Calculated properties

Nd₃FeGaSe₇ (space group P6₃) / r2SCAN shifted to the HSE06 gap (remark: 4f levels left out) / calculated absorption onset energy minus bandgap: 0.25 eV / lowest photon energy with direct absorption coefficient α_dir ≥ 10 μm⁻¹: 3.22 eV / coefficient of direct absorption for 589 nm light: 0.00 per μm / ideal solar cell efficiency for a 0.5 μm thick absorber with direct absorption only: 7.4 %
TlSrFe₂Br₈ (space group P1) / r2SCAN+U+rVV10 shifted to the HSE06 gap / calculated absorption onset energy minus bandgap: 0.75 eV / lowest photon energy with direct absorption coefficient α_dir ≥ 10 μm⁻¹: 3.24 eV / coefficient of direct absorption for 589 nm light: 0.00 per μm / ideal solar cell efficiency for a 0.5 μm thick absorber with direct absorption only: 10.2 %